{"formula": "ZrSiO4", "sg": "I4_1/amd", "case": "lead-on-zirconium substitution (Pb_Zr)", "xc": "HSE06", "remark": "a charge may not be stable; a further charge may be stable", "maximum stable charge state, q_max [e]": 0.00}
{"formula": "ordered Ga0.25Al0.75P", "sg": "P-43m", "case": "hydrogen in an interstitial position (H_i), alloy with ordered site occupancies", "xc": "HSE06", "remark": "a lower state may be missing", "maximum stable charge state, q_max [e]": 1, "q_min (lowest stable charge state) [e]": -1}
{"formula": "CdTe", "case": "bromine-on-tellurium substitution (Br_Te)", "xc": "DD-RSH-CAM", "remark": "this method missed its lab check", "maximum stable charge state, q_max [e]": 1, "q_min (lowest stable charge state) [e]": 0.00}
{"formula": "rhombohedral Bi2Te3", "sg": "R-3m", "case": "nitrogen-on-tellurium substitution (N_Te), 6c site, 3 Bi and 2 Te neighbors at an average distance of 3.36 Å", "xc": "r2SCAN+rVV10 with HSE06 band edges", "remark": "this method missed its lab check", "maximum stable charge state, q_max [e]": 0.00, "q_min (lowest stable charge state) [e]": -1}